{"compound": "Ni₆OF₁₁", "space_group": "#38", "method": "PBE+U", "largest on-site spin moment [μB]": 1.860}
{"compound": "AlGa₃O₆", "space_group": "#146", "system": "-1.5% biaxial strain parallel to (0001)", "method": "DFT-PBE", "out-of-plane strain ε⊥ for the (0001) orientation [%]": 0.991}